We ran rev-vdW-DF2 on the reaction MoO2(acac)2* → MoO2(acac)* + acac* on Mo(321) precovered with 9.0 NH per nm² (1.67 nm² cell, acac: acetylacetonate) (remark: this method missed its lab check on clean surfaces' barriers; the barrier may be far too high, as the path may not begin at the reactant's lowest pose; the surface itself rearranges; the layer rearranges into a higher form than its reference, and a lower one may exist; the search may have missed a lower arrangement of the layer; any barrier to entering the layer is left out; only an estimate, as no saddle converged) and found that its saddle-point energy with respect to the gaseous reactant is -2.49 eV.
We ran r2SCAN+rVV10//rev-vdW-DF2 on chd* → cyclo[CH$_{2}$CHCHCHCHCH]* + H* on the (0001) facet of Ru precovered with 2.9 CH$_{2}$CHCH$_{2}$ per square nanometre (1.02 nm² cell, chd: 1,3-cyclohexadiene) (remark: the same calculation in rev-vdW-DF2 missed its lab check on clean surfaces' barriers; any barrier to entering the layer is left out) and found that its saddle-point energy with respect to the gaseous reactant is -1.92 eV.